ScGaS3 (No. 62) was studied in DFT-HSE06, where its high-frequency dielectric constant ε∞ equals 5.11, its index of refraction equals 2.26, its refractive index anisotropy (Δn) equals 0.194, its reflectance in the transparent region below the gap equals 0.149 and its αe equals 15.9 Å³ per formula unit.
Conduction electrons in AgRhGeS4 (No. 74) was studied in HSE06+SOC, where its Seebeck coefficient at 300 K and a carrier concentration of 1e+18 cm⁻³ equals -409 μV K⁻¹, its Seebeck coefficient at 300 K and a carrier concentration of 1e+19 cm⁻³ equals -221 μV K⁻¹, its Seebeck coefficient at 300 K and a carrier concentration of 1e+20 cm⁻³ equals -81 μV K⁻¹ and its Seebeck coefficient at 300 K and a carrier concentration of 1e+21 cm⁻³ equals -53 μV K⁻¹.
CuCdGaS3 (No. 8) (at 300 K) was studied in DFT-r2SCAN, where its κL ∥ a (within one 100 nm grain) equals 2.4 W m-1 K-1, its grain-interior phonon thermal conductivity parallel to b at 100 nm grain size equals 3.9 W m-1 K-1 and its intragrain lattice thermal conductivity along c for a grain size of 100 nm equals 2.3 W m-1 K-1.
Within DFT-r2SCAN, PdSnF6 (No. 148) (at 300 K) is found to have a cutoff frequency for 50% of the phonon heat transport in 100 nm grains of 56 cm^-1 and a cutoff frequency for 90% of the phonon heat transport in 100 nm grains of 120 cm^-1.
BaRhF6 (No. 225) was studied in DFT-r2SCAN, where its energy above hull (E_hull) equals 95 meV per atom, its cohesive energy per atom equals 4.26 eV atom⁻¹ and its mass density equals 3.25 g/cc.
Within r2SCAN+SOC, hole transport in Ga2S3 (No. 8) is found to have a Seebeck coefficient at 600 K and a carrier concentration of 1e+18 cm⁻³ of 697 μV K⁻¹, a Seebeck coefficient at 600 K and a carrier concentration of 1e+19 cm⁻³ of 498 μV K⁻¹, a Seebeck coefficient at 600 K and a carrier concentration of 1e+20 cm⁻³ of 301 μV K⁻¹ and a Seebeck coefficient at 600 K and a carrier concentration of 1e+21 cm⁻³ of 114 μV K⁻¹.
AgMg2InSe4 (No. 121) was studied in r2SCAN+rVV10 and r2SCAN, where its frequency of the most intense IR-active phonon equals 282 cm^-1, its integrated IR intensity (strongest peak) equals 432 km/mol, its sum of IR intensities equals 1692 km/mol and its highest infrared-active longitudinal optical mode frequency equals 317 cm^-1.
CuSc5S8 (No. 216) was studied in DFT-r2SCAN, where its vib. free energy (50 K) equals 41 meV per atom, its vib. free energy (100 K) equals 38 meV per atom, its vib. free energy (200 K) equals 24 meV per atom, its vib. free energy (298 K) equals 1 meV per atom, its vib. free energy (600 K) equals -113 meV per atom and its vib. free energy (1000 K) equals -323 meV per atom.
Within r2SCAN+SOC, holes in Sm(OH)2Cl (Pnma) is found to have a maximum PF/τ at 300 K of 7.2 ×10¹⁰ W/(m K² s), a maximum PF/τ at 600 K of 20 ×10¹⁰ W/(m K² s) and a maximum PF/τ at 900 K of 30 ×10¹⁰ W/(m K² s).
TiCr2 (Fd-3m) (at 600 K) was studied in DFT-r2SCAN, where its ω at 50% κph accumulation equals 167 cm^-1 and its ω at 90% κph accumulation equals 264 cm^-1.
DyMoB4 (No. 55) was studied in DFT-HSE06, where its Seebeck coefficient S (undoped, DOS scattering, 300 K) equals -32 μV K⁻¹, its Seebeck coefficient S (undoped, DOS scattering, 600 K) equals 47 μV K⁻¹ and its Seebeck coefficient S (undoped, DOS scattering, 900 K) equals 66 μV K⁻¹.
Ag2BiScS4 (No. 10) was studied in HSE06+SOC, where its intrinsic Seebeck coefficient along the direction of highest electrical conductivity at 600 K equals 582 μV K⁻¹, its intrinsic Seebeck coefficient along the direction of highest electrical conductivity at 900 K equals 383 μV K⁻¹, its S (undoped, second-best conducting axis, 600 K) equals -434 μV K⁻¹, its S (undoped, second-best conducting axis, 900 K) equals -91 μV K⁻¹, its Seebeck coeff. (intrinsic, 3rd most conductive direction, 600 K) equals 424 μV K⁻¹ and its Seebeck coeff. (intrinsic, 3rd most conductive direction, 900 K) equals 346 μV K⁻¹.
BaMoO3 (No. 20) was studied in r2SCAN+U, where its vib. free energy (50 K) equals 55 meV per atom, its vib. free energy (100 K) equals 52 meV per atom, its vib. free energy (200 K) equals 38 meV per atom, its vib. free energy (298 K) equals 16 meV per atom, its vib. free energy (600 K) equals -89 meV per atom and its vib. free energy (1000 K) equals -285 meV per atom.
Within DFT-r2SCAN, Rb2O2 (No. 71) is found to have an εs of 5.6.
Within DFT-r2SCAN, BaLa2O4 (No. 227) (at 300 K) is found to have a cubic anharmonic force as a percentage of the harmonic force at classical thermal displacements of 16, a 4ph percentage of the scattering rate of heat-carrying modes of 4 and a percentage contribution of tunneling to thermal conductivity of 6.
Within DFT-r2SCAN, SrO2 (No. 139) is found to have a largest phonon frequency in the Brillouin zone of 929 cm^-1, a mean vibrational frequency of 261 cm^-1, a θD (from mean phonon frequency) of 501 K, a maximum phonon gap of 522 cm^-1, a zero-point vibrational energy of 48.6 meV per atom and a specific heat at constant volume at 298 K of 0.534 J/(g K).